{"compound": "N on O's site with added H near the interface of amorphous HfO2 on amorphous In2O3", "system": "5.5 Å into the amorphous In2O3 from interface 1", "method": "TASK", "remark": "one site in one model; the glass itself may hold the carrier; the passivant doesn't stay bonded at the defect; includes a wider rearrangement of the stack; an unsure charge correction; its depth differs with its charge; the same calculation in HSE06 missed its lab check", "defect level (+6/0) above EV of a-In2O3 [eV]": 1.70}